DFT results

Compound & Space group & Theory & Remark & Result \\
\hline
La2C2O & C2/c & r²SCAN & - & lowest zone-center optical phonon frequency (negative if imaginary) 87.29 cm-1 \\
tetragonal Zr2Co2Au & P4/mbm, no. 127 & EAM (force field) & doubtful: it relaxed to a cell whose proportions differ from the given one's by over 8% & lowest zone-center optical phonon frequency (negative if imaginary) 57.20 cm-1 \\
monoclinic ordered Hg0.25Zn0.75Te & Cm, no. 8 & PBEsol & - & lowest zone-center optical phonon frequency (negative if imaginary) 25.51 cm-1 \\
trigonal scandium(III) selenide & P-3m1, no. 164 & rev-vdW-DF2 & - & lowest zone-center optical phonon frequency (negative if imaginary) 62.38 cm-1 \\
monoclinic Co5Pd2 & C2/m, no. 12 & MEAM (force field) & - & lowest zone-center optical phonon frequency (negative if imaginary) 109.1 cm-1 \\
monoclinic Ca5As4P4 & C2/m, no. 12 & PBEsol & - & lowest zone-center optical phonon frequency (negative if imaginary) 72.14 cm-1 \\
tetragonal TaCo2Ni & I-4m2, no. 119 & SevenNet-0 (machine-learned potential) & - & lowest zone-center optical phonon frequency (negative if imaginary) 132.7 cm-1 \\
trigonal cesium hexachloroplumbate(IV) & P-3m1, no. 164 & PBEsol & - & lowest zone-center optical phonon frequency (negative if imaginary) 41.00 cm-1; average high-frequency dielectric constant 3.442; mean long-wavelength refractive index 1.855 \\
HfNbTi3C5 & I4mm & PBEsol & - & lowest zone-center optical phonon frequency (negative if imaginary) 130.0 cm-1 \\
monoclinic Ba4PtP & C2/c, no. 15 & PET-OMAD-S (machine-learned potential) & - & lowest zone-center optical phonon frequency (negative if imaginary) 30.02 cm-1 \\
tetragonal MoRu2Al & P4/mmm, no. 123 & PBEsol & - & lowest zone-center optical phonon frequency (negative if imaginary) 176.1 cm-1 \\
YAuO & P4/nmm & MACE-MPA-0 (machine-learned potential) & - & lowest zone-center optical phonon frequency (negative if imaginary) 59.50 cm-1 \\
orthorhombic CuAsSe2 & Pna2_1, no. 33 & PET-OMAD-S (machine-learned potential) & doubtful: it relaxed to a cell whose proportions differ from the given one's by over 8% & lowest zone-center optical phonon frequency (negative if imaginary) 39.62 cm-1 \\
orthorhombic PtAu5Cu6 & Immm, no. 71 & EAM (force field) & - & lowest zone-center optical phonon frequency (negative if imaginary) 60.60 cm-1 \\
tetragonal ScZrRuCo & P4mm, no. 99 & PBEsol & - & lowest zone-center optical phonon frequency (negative if imaginary) 119.6 cm-1 \\
cubic HfRuFeGa & F-43m, no. 216 & SevenNet-l3i5 (machine-learned potential) & - & lowest zone-center optical phonon frequency (negative if imaginary) 93.47 cm-1 \\
Ti3VC2Sb2 & P3m1 & PBEsol & - & lowest zone-center optical phonon frequency (negative if imaginary) 84.01 cm-1 \\
tetragonal Fe5Co4 & I4/mmm, no. 139 & MACE-MPA-0 (machine-learned potential) & - & lowest zone-center optical phonon frequency (negative if imaginary) 116.4 cm-1 \\
rhombohedral ScSnO2 & R-3m, no. 166 & MACE-MPA-0 (machine-learned potential) & - & lowest zone-center optical phonon frequency (negative if imaginary) 45.91 cm-1 \\
hexagonal Sr2Pt3Zn6 & P-62m, no. 189 & PBEsol & - & lowest zone-center optical phonon frequency (negative if imaginary) 60.63 cm-1 \\
CaScTaIr2 & I-4m2 & PBEsol & - & lowest zone-center optical phonon frequency (negative if imaginary) 109.4 cm-1 \\
monoclinic ordered In0.5Ga0.5S & Cm, no. 8 & rev-vdW-DF2 & doubtful: it relaxed to a cell whose proportions differ from the given one's by over 8% & lowest zone-center optical phonon frequency (negative if imaginary) 78.43 cm-1 \\
tetragonal MgGa2GeN4 & I-42m, no. 121 & PET-OMat-S (machine-learned potential) & - & lowest zone-center optical phonon frequency (negative if imaginary) 196.8 cm-1 \\
trigonal GaB2P2Sb & P3m1, no. 156 & PBEsol & - & lowest zone-center optical phonon frequency (negative if imaginary) 83.38 cm-1 \\
RhTeBr & P3m1 & LDA+SOC & - & lowest zone-center optical phonon frequency (negative if imaginary) 121.5 cm-1 \\
TiPdGe & P-6m2 & PBEsol & - & lowest zone-center optical phonon frequency (negative if imaginary) 88.31 cm-1 \\
tetragonal CaZn2GaSi & I-4m2, no. 119 & PET-OMat-S (machine-learned potential) & - & lowest zone-center optical phonon frequency (negative if imaginary) 59.15 cm-1 \\
HfPdSi2 & Pmc21 & PBEsol & - & lowest zone-center optical phonon frequency (negative if imaginary) -25.61 cm-1 \\
orthorhombic Y6CoCu5 & Immm, no. 71 & PBEsol & - & lowest zone-center optical phonon frequency (negative if imaginary) 50.89 cm-1 \\
monoclinic Ni3AgSn2Bi & Cm, no. 8 & PET-OMat-S (machine-learned potential) & - & lowest zone-center optical phonon frequency (negative if imaginary) 61.46 cm-1 \\
monoclinic CoMnS3 & P2_1/m, no. 11 & PET-OMat-S (machine-learned potential) & - & lowest zone-center optical phonon frequency (negative if imaginary) 110.0 cm-1 \\
orthorhombic ZrTa2C & Cmmm, no. 65 & PBEsol & - & lowest zone-center optical phonon frequency (negative if imaginary) 111.4 cm-1 \\